1. an N vacancy with added OH near the interface of Si3N4 on the polar faces of GaN, 1.2 Å into the amorphous Si3N4 from interface 1, the Ga face, (0001), of GaN against Si3N4: HSE06 (remark: one site in one model; shallow levels aren't counted; the passivant doesn't stay bonded at the defect) most stable defect charge state with the Fermi energy at the valence-band maximum of GaN 2 e, stable charge state at the CBM of GaN 0.00 e
2. N_O near the Al<sub>2</sub>O<sub>3</sub>/GaN(0001) interface, 4.6 Å into the amorphous Al2O3 from interface 2, the N face, (000-1), of GaN against Al2O3, at a site bonded to 3 Al: r2SCAN (remark: one site in one model; shallow levels aren't counted) most stable defect charge state with the Fermi energy at the valence-band maximum of GaN 1 e, stable charge state at the CBM of GaN -1 e
3. Ge_Ga defect near the interface of SiO<sub>2</sub> with the polar faces of GaN, 3.2 Å into the GaN from interface 1, the Ga face, (0001), of GaN against SiO2: HISS (remark: one site in one model; shallow levels aren't counted) most stable defect charge state with the Fermi energy at the valence-band maximum of GaN 1 e, stable charge state at the CBM of GaN 0.00 e
4. interstitial O near the Al<sub>2</sub>SiO<sub>5</sub>/GaN(0001) interface, 3.1 Å into the amorphous Al2SiO5 from interface 2, the N face, (000-1), of GaN against Al2SiO5, bonded to 1 Al + 1 O at charge +1, bonded to 1 Al + 1 Si at charge -2: r2SCAN (remark: one site in one model; shallow levels aren't counted; includes a wider rearrangement of the stack; the defect moves or rebonds away from this site) most stable defect charge state with the Fermi energy at the valence-band maximum of GaN 0.00 e, stable charge state at the CBM of GaN -2 e